According to DFT-PBEsol, a 4-atom Mg cluster on θ-TaN(0001), with a full layer of NH in the places of the next N (remark: an idealized termination; the same calculation in r2SCAN+rVV10 missed its lab check; reactions weren't searched for, so a lower one may exist) has a ΔE (surface-bond-breaking vs lowest-energy intact configuration) of -1.48 eV.
At the r2SCAN+rVV10 level, Cu 5-atom cluster supported on TiN(111) with a complete NH layer occupying the next layer of N sites (remark: an idealized termination; this method missed its lab check; reactions weren't searched for, so a lower one may exist) shows a ΔE (surface-bond-breaking vs lowest-energy intact configuration) of -1.42 eV.